DFT results

Li3Mg3As2P in P3m1 | HSE06 | computed band gap 1.95 eV